Computed values

Crystal & Symmetry & Case & Theory & Remark & Result \\
\hline
the aqueous cleavage of the Si-Si bond of Si(OH)3-Si(SiH3)(GeH3)2 (a cluster model of SiGe) by HF & - & 3 further explicit waters, etchant at 1 mol/L, associative path & PBE0-D3(BJ)/SMD//B3LYP-D4 & this method missed its lab check; the change with temperature is unreliable & decadic logarithm of the Eyring–Polanyi rate per bond in s⁻¹ at 80 °C with etchant at 1 mol dm⁻³ 3.1 \\
the aqueous oxidation of the Si-Si bond of SiF3-SiF3 (a cluster model of silicon) by peracetic acid & - & 3 further explicit waters, etchant at 1 mol/L, multistep oxidation & ωB97M-V/SMD//B3LYP-D4 & this method missed its lab check & electronic energy of the third intermediate relative to the separated reactants (with the bond whole) -80.8 kJ/mol; electronic energy of the fourth intermediate relative to the separated reactants (with the bond whole) -80.4 kJ/mol; electronic energy of the fifth transition state relative to the separated reactants (2 Si-O bonds form, Si-Si breaks and O-O breaks) -58.8 kJ/mol; electronic energy of the post-reaction complex with respect to the separated reactants -673.3 kJ/mol \\
Ni2Si & Pnma & interstitial Cl, most stable site, Cl next to 4 Ni and 2 Si, Cl taken from HCl with release of H2 & r2SCAN meta-GGA & not checked against measurements; the small cell strains the interstitial, raising its energy & E$_{sol}$ (no ZPE) 6.99 eV; E$_{sol}$ (with ZPE) 6.99 eV \\
H-dosed single-layer MoS$_{2}$, 1.4 H per nm² & - & recoil ejection of H from the surface, outward normal impulse on an outermost hydrogen atom bound to 1 surface sulfur atom, recoil energy 1.239 eV, one trajectory in a 1.40 nm² simulation cell at 0 K & r²SCAN molecular dynamics & - & increase in potential energy at t = 3.93 fs 0.65 eV; increase in potential energy at t = 10.21 fs 0.99 eV; increase in potential energy at t = 20.59 fs 1.02 eV; increase in potential energy at t = 31.17 fs 0.97 eV \\
amorphous Ga-Zn-O with Ga:Zn = 5:1 & - & O atom (bonded to 2 Ga and 1 Zn; 2.53 Å from the defect) at interstitial H (charge +1; as a hydroxyl; nearest metals Ga at 2.3 Å, Zn at 2.3 Å, Ga at 2.6 Å, Ga at 2.7 Å and Ga at 2.8 Å) & r2SCAN meta-GGA & not checked against measurements; a learned potential made the glass; includes a lasting rearrangement of the glass; without the cell's charged background, about 0.2 eV higher per unit of positive charge; with the core hole its sign may differ & initial-state O 1s core-level binding energy shift relative to the O average in the defect-free film -0.10 eV; ΔE$_{B}$(O 1s, initial state) with respect to the same site in the defect-free cell 0.06 eV \\
amorphous In-Zn oxide (In:Zn = 1:3) & - & O atom (neighbours Zn at 1.88 Å (which has 4 O), Zn at 1.91 Å (3 O), Zn at 1.97 Å (4 O); 2.32 Å from the defect) at an O vacancy with one H 3.4 Å away (charge -1; as H on metal; the missing O was bonded to 4 Zn; the metals nearest to the vacant site are In at 1.8 Å, Zn at 1.9 Å, Zn at 1.9 Å, Zn at 2.7 Å and Zn at 3.1 Å) & r²SCAN ΔSCF & not checked against measurements; a learned potential made the glass; it may ionize in a larger cell; metals trap two of the electrons, and in HSE06 such forms are almost never as stable as charge +1; without the cell's charged background, about 0.2 eV higher per unit of positive charge & E$_{B}$(O 1s) − ⟨E$_{B}$(O 1s, defect-free film)⟩ -1.33 eV \\
(La, P):HfO$_{2}$, antipolar orthorhombic Pbca, La/(all cations) = 3.12%, P/(all cations) = 3.12% & - & 0 GPa, Hf$_{30}$LaPO$_{64}$ quasirandom supercell, single configuration & DFT (PBEsol) & not checked against measurements & energy difference from the polar Pca2_1 phase, E − E(Pca2_1) 4.4 meV per formula unit \\
a-InGaZnO (In:Ga:Zn = 2:1:1) & - & O atom (bonded to 3 In and 1 Zn; to 2 In and 1 Zn without the defect; 3.75 Å from the defect) at an O vacancy with one H 3.1 Å away (charge -1; as H on metal; the missing O was bonded to 1 Ga and 2 Zn; the metals nearest to the vacant site are Zn at 1.6 Å, Ga at 1.6 Å, Zn at 2.2 Å, Zn at 2.6 Å and In at 3.3 Å) & r2SCAN meta-GGA & not checked against measurements; a learned potential made the glass; the structure isn't a minimum in HSE06; it may ionize in a larger cell; metals trap two of the electrons, and in HSE06 such forms are almost never as stable as charge +1; without the cell's charged background, about 0.2 eV higher per unit of positive charge; with the core hole its sign may differ & initial-state O 1s core-level binding energy shift relative to the O average in the defect-free film -0.19 eV; ΔE$_{B}$(O 1s, initial state) with respect to the same site in the defect-free cell -0.32 eV \\